Formula	Space group	System	Method	Remark	Result
Ca2N4SrW	Pmn2_1, #31	-	r2SCAN	without LO-TO splitting	highest phonon wavenumber at q = 0 (without LO–TO splitting) 893 cm^-1
Al2La6S14Si	P3, #143	-	r2SCAN	-	formation enthalpy -2.07 eV per atom
InS3Si	P-31m, #162	conduction-band electrons	HSE06+SOC	-	maximum power factor per unit relaxation time (PF/τ) at room temperature 8.1 ×10¹⁰ W/(m K² s); maximum power factor per unit relaxation time (PF/τ) at 600 K 24 ×10¹⁰ W/(m K² s); maximum power factor per unit relaxation time (PF/τ) at 900 K 41 ×10¹⁰ W/(m K² s)
nitratine (NaNO3)	R-3c	electrons	r²SCAN+SOC	-	thermopower S with 1e+18 carriers/cm³ at 600 K -712 uV/K; thermopower S with 1e+19 carriers/cm³ at 600 K -514 uV/K; thermopower S with 1e+20 carriers/cm³ at 600 K -317 uV/K; thermopower S with 1e+21 carriers/cm³ at 600 K -134 uV/K
PtSbS	P213	-	r2SCAN	-	phonon energy ħω below which 50% of the resistivity ρ(77 K) arises 10 meV
UO2(H2AsO4)2·H2O	C2/c, #15	-	HSE06	-	high-frequency dielectric constant 2.85; optical index n 1.69; Δn 0.061; sub-bandgap reflectance 0.066; electronic polarizability α_e 19.0 Å³ per formula unit
GeO8Si3	P3_221, #154	-	r2SCAN	-	maximum longitudinal piezoelectric coefficient e_33* 0.20 C m⁻²; maximum longitudinal piezoelectric strain coefficient 3.1 pC/N; largest shear piezoelectric modulus d 6.2 pC/N; hydrostatic d coefficient magnitude 0.0 pC/N; highest longitudinal piezoelectric coefficient g 71.6 mV m/N; largest squared thickness coupling factor 1.2 %
B3Ba2O9ScZn	P-1, #2	free holes	r²SCAN+SOC	The holes are so heavy that they may hop rather than move in bands, which the calculation assumes	thermopower S with 1e+18 carriers/cm³ at 600 K 794 uV/K; thermopower S with 1e+19 carriers/cm³ at 600 K 595 uV/K; thermopower S with 1e+20 carriers/cm³ at 600 K 397 uV/K; thermopower S with 1e+21 carriers/cm³ at 600 K 197 uV/K
Ge3O25P6Si2	P-31c, #163	at T = 600 K	r2SCAN	-	median MFP of heat-carrying phonons 3.5 nm; median velocity of the phonons responsible for heat conduction 2.8 km s⁻¹; median lifetime of heat-carrying phonons 1.5 ps
AgAuBa4O6	Cmcm, #63	at T = 600 K	r2SCAN	-	phonon frequency at 50% of cumulative κ_lat (grain size 100 nm) 47 cm^-1; phonon frequency at 90% of cumulative κ_lat (grain size 100 nm) 207 cm^-1
CuO4PtZn	Imma, #74	at T = 300 K	r2SCAN	-	lattice component of thermal conductivity (κ_l) 30 W/(m K); isotopically pure lattice thermal conductivity 30 W/(m K); phonon thermal conductivity for a grain size of 100 nm 12 W/(m K); thermal diffusivity of the lattice 10 mm²/s; ρc_v 2.84 MJ/(m³ K); heat-capacity-weighted phonon–phonon linewidth in per cent of frequency 0.87
InAlN2	Pna21	-	r2SCAN	signs depend on the cell's orientation	linear electrooptic coefficient r33 (ionic term) 1.49 pm/V; linear electrooptic coefficient r13 (ionic term) -0.84 pm/V; linear electrooptic coefficient r51 (ionic term) -0.48 pm/V; linear electrooptic coefficient r23 (ionic term) -0.86 pm/V; linear electrooptic coefficient r42 (ionic term) -0.50 pm/V